Calculated properties

Compound, Symmetry, Case, Theory, Remark, Result, lab value
AuIr3Y4, "P4/mmm, no. 123", -, LDA, -, DOS near E_F (about ±0.4 eV) 0.473 states/eV per atom, -
Cr3Si-type triniobium aluminide, -, "Li substitutional on Al (Li_{Al}), with 25% lithium", LDA, -, DOS near E_F (about ±0.4 eV) 1.242 states/eV per atom, -
ordered Fe3Ge0.5Si0.5, "P4/mmm, no. 123", "neutral C interstitial defect (C_{i}), 32-atom simulation cell", SCAN+rVV10, -, DOS near E_F (about ±0.4 eV) 0.602 states/eV per atom; spin polarization ratio near the Fermi energy -17.94 %; total spin magnetic moment of the cell 53.59 μB; maximum local spin moment 2.485 μB, -
Hf4Ti3N7, R3m, -, PBEsol, -, DOS near E_F (about ±0.4 eV) 0.352 states/eV per atom, -
CoNi, "P2/m, no. 10", -, HSE06, -, DOS near E_F (about ±0.4 eV) 0.309 states/eV per atom; spin polarization ratio near the Fermi energy -36.80 %; maximum local spin moment 2.131 μB, "CoNi (Fm-3m): ordered moment 1.8 μB (for Co, neutron diffraction)"
Al5MoTi2, "P4/mmm, no. 123", "Zr substitutional on Ti (Zr_{Ti}) (site 2 of 2), 1/8 substitution", r2SCAN+SOC, -, DOS near E_F (about ±0.4 eV) 0.615 states/eV per atom, -
MnRh2In, Fm-3m, "Pb substituting for In, 1 in 8", r2SCAN, not the ground state, DOS near E_F (about ±0.4 eV) 0.437 states/eV per atom; spin polarization ratio near the Fermi energy 32.82 %; maximum local spin moment 4.085 μB, -
L12 Ir3V, -, "Cu substitutional on vanadium (Cu_{V}), 1/8 substitution", HSE06, -, DOS near E_F (about ±0.4 eV) 0.437 states/eV per atom, -
SnSiCo6Ge4, "P6/mmm, no. 191", -, MS-PBEl, doubtful, DOS near E_F (about ±0.4 eV) 0.392 states/eV per atom, -
PtNi2Cu3, Cm, "neutral Ni-on-Pt antisite, 36-atom cell", PBEsol, "doubtful: the cells may be in different spin or electronic states, so their differences needn't come from the stated change", DOS near E_F (about ±0.4 eV) 1.173 states/eV per atom; total spin magnetic moment of the cell 2.569 μB, -
Y2Sc2O, P4/mmm, "Lu substituting for Sc (12-fold site), 1 in 12", r2SCAN, -, DOS near E_F (about ±0.4 eV) 1.048 states/eV per atom, -
NiCuP, "F-43m, no. 216", "Zn substitutional on Ni (Zn_{Ni}), 1/8 substitution", LDA, -, DOS near E_F (about ±0.4 eV) 0.560 states/eV per atom, -
Sr2Au3Al4Sb, P-4m2, -, vdW-DF3-opt2, -, DOS near E_F (about ±0.4 eV) 0.427 states/eV per atom, -
Y6As2PTe3, "P-1, no. 2", "Se substitutional on Te (Se_{Te}) (site 2 of 2), 1/9 substitution", PBEsol, -, DOS near E_F (about ±0.4 eV) 0.338 states/eV per atom, -
BiCuAuIn, "P3m1, no. 156", -, r2SCAN+SOC, -, DOS near E_F (about ±0.4 eV) 0.344 states/eV per atom, -
InZnRhZr, "F-43m, no. 216", -, MS-B86bl, -, DOS near E_F (about ±0.4 eV) 0.413 states/eV per atom, -
ordered LaZr0.75Ti0.25Si, "I-42m, no. 121", -, PBEsol, -, DOS near E_F (about ±0.4 eV) 1.171 states/eV per atom; alloy formation enthalpy from the P4/nmm parent compounds LaZrSi and LaTiSi 7.153 meV atom⁻¹, -
vanadium(IV) selenide, "P-6m2, no. 187", "S substitutional on Se (S_{Se}) (site 1 of 4), 1/24 substitution", rVV10, -, DOS near E_F (about ±0.4 eV) 0.444 states/eV per atom; spin polarization ratio near the Fermi energy -37.09 %; total spin magnetic moment of the cell 11.07 μB; maximum local spin moment 0.919 μB, -
Pd2Ti, "I4/mmm, no. 139", "Hf substitutional on Ti (Hf_{Ti}), 1/9 substitution", PBEsol, -, DOS near E_F (about ±0.4 eV) 0.642 states/eV per atom, -
SnPtHf6, "Pm-3, no. 200", "neutral antisite Hf on the Pt sublattice (Hf_{Pt}), 32-atom simulation cell", HSE03, -, DOS near E_F (about ±0.4 eV) 0.918 states/eV per atom, -
ZnAu8Hf2, "C2/m, no. 12", -, PBEsol, -, DOS near E_F (about ±0.4 eV) 0.310 states/eV per atom, -
SnAlAu2Ba, "P4/nmm, no. 129", "neutral Al-site vacancy (V_{Al}), 30-atom simulation cell", PBEsol, -, DOS near E_F (about ±0.4 eV) 0.439 states/eV per atom, -
Sn2In4Ag2Au3Cu, "Fmm2, no. 42", -, PBEsol, -, DOS near E_F (about ±0.4 eV) 0.349 states/eV per atom; alloy formation enthalpy from the P-4m2 parent compounds Au2AgIn2Sn and Cu2AgIn2Sn 0.174 meV atom⁻¹, -
Sr4Bi2Sb, I-42d, "Si substituting for Sb, 1 in 4", PBEsol, -, DOS near E_F (about ±0.4 eV) 0.730 states/eV per atom, -
Ca3LaNi8, R3m, "neutral Ni vacancy (site 1 of 4), 36-atom cell", HSEsol, -, DOS near E_F (about ±0.4 eV) 0.462 states/eV per atom, -
1T-platinum(IV) selenide, "P-3m1, no. 164", "Cd substitutional on Pt (Cd_{Pt}), 1/9 substitution", GFN1-xTB (tight binding), -, DOS near E_F (about ±0.4 eV) 0.457 states/eV per atom, -
Al7Ag5, "Pm, no. 6", -, PBEsol, -, DOS near E_F (about ±0.4 eV) 0.318 states/eV per atom, -
SnRh2RuSc4, "R-3m, no. 166", "Bi substitutional on Sn (Bi_{Sn}), 1/4 substitution", PBEsol, -, DOS near E_F (about ±0.4 eV) 0.500 states/eV per atom, -
Sn3Ge7Si2, P3m1, "Bi substituting for Sn (next to 1 Ge and 3 Sn), 1 in 9", PBEsol, -, DOS near E_F (about ±0.4 eV) 0.243 states/eV per atom, -
HfZr6N7, C2/m, "neutral N vacancy (site 4 of 4), 28-atom cell", PBEsol, -, DOS near E_F (about ±0.4 eV) 0.328 states/eV per atom, -
Ni3RuLa2, "R-3m, no. 166", "Zr substitutional on La (Zr_{La}), 1/8 substitution", PBEsol, -, DOS near E_F (about ±0.4 eV) 0.805 states/eV per atom, -
strontium triarsenide, "C2/m, no. 12", "P substitutional on As (P_{As}) (3-fold site), 1/48 substitution", PBEsol, -, DOS near E_F (about ±0.4 eV) 0.158 states/eV per atom, -